{"formula": "mercury molybdenum oxide Hg2Mo2O7", "sg": "P-1, triclinic", "xc": "r²SCAN with independent particles and HSE06's gap, at 589 nm", "birefringence at 589 nm (if below the direct band gap)": 0.527, "n at 589 nm (for ħω < direct Eg)": 2.53}
{"formula": "Cs2CdP2O7", "sg": "Pnma, orthorhombic", "xc": "r²SCAN with independent particles and HSE06's gap, at 589 nm", "birefringence at 589 nm (if below the direct band gap)": 0.009, "n at 589 nm (for ħω < direct Eg)": 1.60}
{"formula": "Cd2PCl2", "sg": "P21/c", "xc": "r²SCAN+rVV10 with independent particles and HSE06's gap, at 589 nm", "birefringence at 589 nm (if below the direct band gap)": 0.049, "n at 589 nm (for ħω < direct Eg)": 2.40}
{"formula": "2H-CuAlO2", "xc": "r²SCAN+rVV10 with independent particles and HSE06's gap, at 589 nm", "birefringence at 589 nm (if below the direct band gap)": 0.378, "n at 589 nm (for ħω < direct Eg)": 2.26}
{"formula": "AuSbO4", "sg": "Cmmm, orthorhombic", "xc": "r²SCAN+rVV10 with independent particles and HSE06's gap, at 589 nm", "birefringence at 589 nm (if below the direct band gap)": 0.491, "n at 589 nm (for ħω < direct Eg)": 2.21}
{"formula": "K3Sb4O10(BO3)", "sg": "P-1, triclinic", "xc": "r²SCAN with independent particles and HSE06's gap, at 589 nm", "birefringence at 589 nm (if below the direct band gap)": 0.020, "n at 589 nm (for ħω < direct Eg)": 1.76}
{"formula": "lithium magnesium technetium nitride LiMg2TcN4", "sg": "Cmc21, orthorhombic", "xc": "r²SCAN with independent particles and HSE06's gap, at 589 nm", "birefringence at 589 nm (if below the direct band gap)": 0.036, "n at 589 nm (for ħω < direct Eg)": 2.57}
{"formula": "barium hafnium sulfide Ba3HfS5", "sg": "I4/mcm, tetragonal", "xc": "r²SCAN+rVV10 with independent particles and HSE06's gap, at 589 nm", "birefringence at 589 nm (if below the direct band gap)": 0.149, "n at 589 nm (for ħω < direct Eg)": 2.60}
{"formula": "Cs2SeCl6", "sg": "Fm-3m, cubic", "xc": "r²SCAN+rVV10 with independent particles and HSE06's gap, at 589 nm", "birefringence at 589 nm (if below the direct band gap)": 0.000, "n at 589 nm (for ħω < direct Eg)": 2.18}
{"formula": "silver tin fluoride AgSnF7", "sg": "Cm, monoclinic", "xc": "r²SCAN with independent particles and HSE06's gap, at 589 nm", "birefringence at 589 nm (if below the direct band gap)": 0.326, "n at 589 nm (for ħω < direct Eg)": 1.76}
{"formula": "strontium mercury titanium oxide Sr5Hg7Ti12O36", "sg": "P-1, triclinic", "xc": "r²SCAN with independent particles and HSE06's gap, at 589 nm", "birefringence at 589 nm (if below the direct band gap)": 0.054, "n at 589 nm (for ħω < direct Eg)": 2.56}
{"formula": "scandium chloride ScCl3", "sg": "R-3, rhombohedral", "xc": "r²SCAN+rVV10 with independent particles and HSE06's gap, at 589 nm", "birefringence at 589 nm (if below the direct band gap)": 0.042, "n at 589 nm (for ħω < direct Eg)": 1.88}
{"formula": "Ca(N3)2", "sg": "Fddd, orthorhombic", "xc": "r²SCAN+rVV10 with independent particles and HSE06's gap, at 589 nm", "birefringence at 589 nm (if below the direct band gap)": 0.736, "n at 589 nm (for ħω < direct Eg)": 2.00}
{"formula": "ScSBr", "sg": "P42/mmc, tetragonal", "xc": "r²SCAN with independent particles and HSE06's gap, at 589 nm", "birefringence at 589 nm (if below the direct band gap)": 0.187, "n at 589 nm (for ħω < direct Eg)": 2.44}
{"formula": "MgTi5Sb2O16", "sg": "Cmmm, orthorhombic", "xc": "r²SCAN with independent particles and HSE06's gap, at 589 nm", "birefringence at 589 nm (if below the direct band gap)": 0.206, "n at 589 nm (for ħω < direct Eg)": 2.31}
{"formula": "NaSbO2", "sg": "C2/c, monoclinic", "xc": "r²SCAN+rVV10 with independent particles and HSE06's gap, at 589 nm", "birefringence at 589 nm (if below the direct band gap)": 0.285, "n at 589 nm (for ħω < direct Eg)": 2.19}
{"formula": "Tc4O11F6", "sg": "P-1, triclinic", "xc": "r²SCAN+rVV10 with independent particles and HSE06's gap, at 589 nm", "birefringence at 589 nm (if below the direct band gap)": 0.294, "n at 589 nm (for ħω < direct Eg)": 2.28}
{"formula": "LiMoO2(AsO4)", "sg": "Pna21", "xc": "r²SCAN with independent particles and HSE06's gap, at 589 nm", "birefringence at 589 nm (if below the direct band gap)": 0.126, "n at 589 nm (for ħω < direct Eg)": 1.92}
{"formula": "α-Sb2O3", "xc": "r²SCAN with independent particles and HSE06's gap, at 589 nm", "birefringence at 589 nm (if below the direct band gap)": 0.000, "n at 589 nm (for ħω < direct Eg)": 2.13}
{"formula": "ScGaOBr2", "sg": "Cmcm, orthorhombic", "xc": "r²SCAN+rVV10 with independent particles and HSE06's gap, at 589 nm", "birefringence at 589 nm (if below the direct band gap)": 0.050, "n at 589 nm (for ħω < direct Eg)": 2.28}
{"formula": "LiGe2N3", "sg": "Cmc21, orthorhombic", "xc": "r²SCAN+rVV10 with independent particles and HSE06's gap, at 589 nm", "birefringence at 589 nm (if below the direct band gap)": 0.030, "n at 589 nm (for ħω < direct Eg)": 2.17}
{"formula": "Hg3Ge3Si5O17", "sg": "P1, triclinic", "xc": "r²SCAN with independent particles and HSE06's gap, at 589 nm", "birefringence at 589 nm (if below the direct band gap)": 0.443, "n at 589 nm (for ħω < direct Eg)": 1.77}
{"formula": "HfZrO2Se2", "sg": "R3, rhombohedral", "xc": "r²SCAN with independent particles and HSE06's gap, at 589 nm", "birefringence at 589 nm (if below the direct band gap)": 0.002, "n at 589 nm (for ħω < direct Eg)": 2.89}
{"formula": "Hg3TiMoO2F8", "sg": "P1, triclinic", "xc": "r²SCAN with independent particles and HSE06's gap, at 589 nm", "birefringence at 589 nm (if below the direct band gap)": 0.672, "n at 589 nm (for ħω < direct Eg)": 2.08}